DFT results

Crystal & Space group & System & measured & Theory & Remark & Result \\
\hline
ZrReSi & P-62m & (10-10) face, 12.0 Å thick film & - & r²SCAN & - & work function Φ 4.00 eV \\
Ge3SSeTe & P3m1 & neutral S vacancy, 24-atom cell, from the pure elements & - & r²SCAN & doubtful: it includes the strain energy of another functional's geometry & formation enthalpy 2.27 eV \\
CsRbAgInBr$_{6}$ & F-43m & calcium replacing silver, substituted fraction x = 1/4 & - & MACE-MPA-0 (machine-learned potential) & - & substitutional energy -4.50 eV \\
Rh & - & film with its surfaces parallel to the (11-20) planes, roughly 8 angstroms thick & - & PBE & - & work function Φ 4.55 eV \\
KLiTaNbO6 & R3 & - & - & PBE & - & volume per atom 13.0 Å3/atom \\
willemite-II Si3N4 & I-43d & neutral Si-on-N antisite, 28-atom cell, Si-rich & - & MACE-MPA-0 (machine-learned potential) & - & formation enthalpy 4.66 eV \\
Ti$_{2}$MoSi$_{6}$ & C222 & (001) face, 6.5 Å thick film & - & PBEsol & - & density of electronic states g(E) within roughly 0.2 eV on either side of the Fermi level 0.861 states/eV per atom \\
RuIrO$_{4}$ & Cmmm & neutral ruthenium-on-iridium antisite, -1.5% equibiaxial strain parallel to (100) ({110} of the underlying tetragonal lattice), 24-atom simulation cell, pure elements as reservoirs & - & PBEsol & doubtful & formation enthalpy -0.84 eV \\
Hf$_{2}$Zr$_{2}$C$_{3}$N & R-3m & neutral oxygen interstitial defect, 32 atoms/cell & - & BLYP & - & density of electronic states g(E) within roughly 0.4 eV on either side of the Fermi level 0.185 states/eV per atom \\
MnZnCl4 & C2/m & - & - & vdW-DF & - & magnetization M 0.83 μB/atom \\
gamma-Ge$_{3}$N$_{4}$ & Fd-3m & - & - & SevenNet-0 (machine-learned potential) & - & volume per atom 10.3 Å3/atom \\
Nb$_{2}$CN & Imm2 & - & - & r²SCAN & - & density of electronic states g(E) within roughly 0.4 eV on either side of the Fermi level 0.488 states/eV per atom \\
anatase-type ZrO$_{2}$ & I4$_{1}$/amd & (110) face, 7.1 Å thick film & ZrO2 (monoclinic, P21/c): mean surface energy = 1.9 J/m² (surface enthalpy, derived from experimental data) & PET-OMat-S+D3(BJ) (machine-learned potential) & - & surface energy 1.84 J/m2 \\
ordered Sn$_{0.5}$Ge$_{0.5}$Se$_{2}$ & - & two-dimensional structure & - & PBE+D3(BJ) & - & calculated energy band gap 0.26 eV \\
gamma-In$_{2}$S$_{3}$ & - & two-dimensional structure, 1L & bulk In2S3 (β, I41/amd): smallest direct gap = 2.03 eV (300 K, optical) & HSE06@PBE & - & calculated minimum direct band gap 2.021 eV \\
YInSc$_{5}$N$_{7}$ & Cm & - & - & PBE & doubtful: it includes the strain energy of another functional's geometry & excess enthalpy over a mechanical mixture of C2/m Y$_{2}$Sc$_{5}$N$_{7}$ and C2/m In$_{2}$Sc$_{5}$N$_{7}$ 2.077 meV/atom \\
MoCrAl & I4mm & neutral carbon interstitial defect, 27 atoms/cell & - & RPBE & doubtful & density of electronic states g(E) within roughly 0.4 eV on either side of the Fermi level 0.681 states/eV per atom \\
ordered InTe$_{0.375}$Se$_{0.375}$S$_{0.25}$ & P3m1 & - & - & PBE+D3(BJ) & - & cell length a 4.095 angstrom; lattice parameter c 33.58 angstrom \\
YNbO$_{4}$ & P2/c & (001) face, 5.3 Å thick film & - & LDA & doubtful: it includes the strain energy of another functional's geometry & surface energy 1.39 J/m2 \\
CoPt$_{2}$Ni$_{3}$ & C2/m & - & - & PBE & - & density of electronic states g(E) within roughly 0.2 eV on either side of the Fermi level 1.295 states/eV per atom; spin polarization ratio near the Fermi energy -70.35 %; largest local spin magnetic moment μ$_{spin}$ 1.930 μ_B \\
Li$_{2}$SrPbN$_{2}$ & Fmmm & - & - & PET-OMat-S (machine-learned potential) & doubtful: the cell and its end members may not have kept one structure & excess enthalpy over a mechanical mixture of P42/mmc LiSrN and P42/mmc LiPbN -23.75 meV/atom \\
rhombohedral LaGaO$_{3}$ & - & (11-20) face, 11.2 Å thick film & - & PBE & - & E$_{vac}$ − E$_{VBM}$ 6.12 eV \\
Ni$_{3}$Al$_{4}$ & C2/m & - & - & MACE-MPA-0 (machine-learned potential) & - & incompressibility 151 GPa \\
ordered Mg$_{0.5}$Hg$_{0.5}$Te & P-4m2 & - & - & r2SCAN+D3(BJ) & doubtful: it includes the strain energy of another functional's geometry & excess enthalpy over a mechanical mixture of F-43m MgTe and F-43m HgTe 13.69 meV/atom \\